First-principles data

Compound & Symmetry & System & Functional & Remark & Axial ¹⁸⁹Os hyperfine coupling b (A∥ = a + 2b) [MHz] \\
\hline
rutile SnO$_2$ & P4$_2$/mnm, No. 136 & Os substituting for Sn, charge +1, spin 3/2, about D2h symmetry, nucleus: Os with 6 O at 1.96 to 1.98 Å, part of the defect and with the most spin & HSE06 hybrid DFT & transition-metal guests' couplings missed their lab check; the orbital term is left out, and may be large; the isotropic part lacks core polarization; in a test radical the isotropic part was over 25% off the all-electron value & 2.31 \\